Computed values

MoHCl$_{4}$(ads) → MoCl$_{4}$(ads) + H(ads) on the Mo(110) surface
functional: harmonic transition-state theory on RPBE//rev-vdW-DF2
remark: the saddle is mainly another motion than the bond's breaking
log10 of the forward rate constant in s⁻¹ (200 °C): 9.3
log10 of the forward rate constant in s⁻¹ (300 °C): 9.8
log10 of the forward rate constant in s⁻¹ (400 °C): 10.2
log10 of the backward rate constant in s⁻¹ (300 °C, per site at unit coverages): -0.8

dissociation of adsorbed CH$_{3}$NC(CH$_{3}$)NCH$_{2}$ into adsorbed CH$_{3}$NC(CH$_{3}$)NCH and H on the Al/Co-terminated CoAl(110) surface
functional: harmonic transition-state theory on rev-vdW-DF2
remark: this method missed its lab check on barriers
log10 of the forward rate constant in s⁻¹ (200 °C): 13.0
log10 of the forward rate constant in s⁻¹ (300 °C): 13.1
log10 of the forward rate constant in s⁻¹ (400 °C): 13.1
log10 of the backward rate constant in s⁻¹ (300 °C, per site at unit coverages): 7.0
log10 of the reaction probability per collision from the gas (300 °C): 0.0

surface reaction CH$_{3}$C(C)CH$_{2}$(ads) + O(ads) → CH$_{3}$C(C)CH(ads) + OH(ads) on Ru(0001)
functional: harmonic transition-state theory on RPBE//rev-vdW-DF2
log10 of the forward rate constant in s⁻¹ (200 °C, per site at unit coverages): -1.6
log10 of the forward rate constant in s⁻¹ (300 °C, per site at unit coverages): 1.0
log10 of the forward rate constant in s⁻¹ (400 °C, per site at unit coverages): 2.9
log10 of the backward rate constant in s⁻¹ (300 °C, per site at unit coverages): 4.3

elementary step Ir(CH$_{2}$CHCH$_{2}$)$_{3}$* + * → Ir(CH$_{2}$CHCH$_{2}$)$_{2}$* + CH$_{2}$CHCH$_{2}$* on Ir(111)
functional: harmonic transition-state theory on rev-vdW-DF2
remark: this method missed its lab check on barriers; only an estimate, as no saddle converged
log10 of the forward rate constant in s⁻¹ (200 °C): 11.5
log10 of the forward rate constant in s⁻¹ (300 °C): 11.7
log10 of the forward rate constant in s⁻¹ (400 °C): 11.8
log10 of the backward rate constant in s⁻¹ (300 °C, per site at unit coverages): -15.7
log10 of the reaction probability per collision from the gas (300 °C): 0.0

the reaction star-C4* → CCC* + C* on Si-terminated tetragonal MoSi2(112), star-C4: three bare carbon atoms around a fourth
functional: harmonic transition-state theory on r²SCAN+rVV10//rev-vdW-DF2
remark: the same calculation in rev-vdW-DF2 missed its lab check on barriers; the surface itself rearranges
log10 of the forward rate constant in s⁻¹ (200 °C): 5.3
log10 of the forward rate constant in s⁻¹ (300 °C): 6.8
log10 of the forward rate constant in s⁻¹ (400 °C): 7.9
log10 of the backward rate constant in s⁻¹ (300 °C, per site at unit coverages): 2.5

CHC(ads) → C2(ads) + H(ads) on the Rh(211) surface
functional: harmonic transition-state theory on rev-vdW-DF2
remark: this method missed its lab check on barriers
log10 of the forward rate constant in s⁻¹ (200 °C): 3.4
log10 of the forward rate constant in s⁻¹ (300 °C): 5.1
log10 of the forward rate constant in s⁻¹ (400 °C): 6.4
log10 of the backward rate constant in s⁻¹ (300 °C, per site at unit coverages): 7.2

reaction Ru(CH3C(O)CC(CH3)O)* → Ru* + CH3C(O)CC(CH3)O* on Ru/Si-terminated CsCl-type RuSi(110)
functional: harmonic transition-state theory on optB88-vdW//rev-vdW-DF2
remark: the same calculation in rev-vdW-DF2 missed its lab check on barriers; the saddle has no imaginary mode on a rigid slab
log10 of the forward rate constant in s⁻¹ (200 °C): 8.4
log10 of the forward rate constant in s⁻¹ (300 °C): 9.1
log10 of the forward rate constant in s⁻¹ (400 °C): 9.6
log10 of the backward rate constant in s⁻¹ (300 °C, per site at unit coverages): 11.6

the reaction Ti(CH3CH(CH3)O)3(CH3C(CH3)O)* → Ti(CH3CH(CH3)O)3* + CH3C(CH3)O* on Al-terminated Al3Ti(110)
functional: harmonic transition-state theory on rev-vdW-DF2
remark: this method missed its lab check on barriers
log10 of the forward rate constant in s⁻¹ (200 °C): 2.6
log10 of the forward rate constant in s⁻¹ (300 °C): 4.5
log10 of the forward rate constant in s⁻¹ (400 °C): 5.8
log10 of the backward rate constant in s⁻¹ (300 °C, per site at unit coverages): 7.1

reaction SiN(C(CH3)(NCH(CH3)2))(CH(CH3)2)* → iPr-amd* + Si* on Ni-terminated δ-Ni2Si(100) (axes b < a < c), iPr-amd: N,N'-diisopropylacetamidinate
functional: harmonic transition-state theory on rev-vdW-DF2
remark: this method missed its lab check on barriers; the surface itself rearranges
log10 of the forward rate constant in s⁻¹ (200 °C): 2.8
log10 of the forward rate constant in s⁻¹ (300 °C): 4.5
log10 of the forward rate constant in s⁻¹ (400 °C): 5.7
log10 of the backward rate constant in s⁻¹ (300 °C, per site at unit coverages): 6.3

reaction MoCl* + H* → Mo* + HCl* on Mo/N-terminated β-Mo2N(001)
functional: harmonic transition-state theory on RPBE//rev-vdW-DF2
log10 of the forward rate constant in s⁻¹ (200 °C, per site at unit coverages): -18.8
log10 of the forward rate constant in s⁻¹ (300 °C, per site at unit coverages): -13.3
log10 of the forward rate constant in s⁻¹ (400 °C, per site at unit coverages): -9.4
log10 of the backward rate constant in s⁻¹ (300 °C, per site at unit coverages): 8.3

dissociation of adsorbed SiCl$_{3}$CH$_{3}$ into adsorbed SiCl$_{2}$CH$_{3}$ and Cl on the Co/Si-terminated CoSi(100) surface
functional: harmonic transition-state theory on optB88-vdW//rev-vdW-DF2
remark: the same calculation in rev-vdW-DF2 missed its lab check on barriers; an adsorbed state has a lower form, perhaps behind a barrier; DFT didn't follow the whole path
log10 of the forward rate constant in s⁻¹ (200 °C): 8.7
log10 of the forward rate constant in s⁻¹ (300 °C): 9.4
log10 of the forward rate constant in s⁻¹ (400 °C): 9.8

CH$_{3}$CH$_{2}$CH$_{2}$CH$_{2}$* → CH$_{3}$CH$_{2}$CH$_{2}$CH* + H* on the Al-terminated θ-CuAl$_{2}$(001) surface
functional: harmonic transition-state theory on optB88-vdW//rev-vdW-DF2
remark: the same calculation in rev-vdW-DF2 missed its lab check on barriers
log10 of the forward rate constant in s⁻¹ (200 °C): -1.9
log10 of the forward rate constant in s⁻¹ (300 °C): 0.8
log10 of the forward rate constant in s⁻¹ (400 °C): 2.6
log10 of the backward rate constant in s⁻¹ (300 °C, per site at unit coverages): -0.1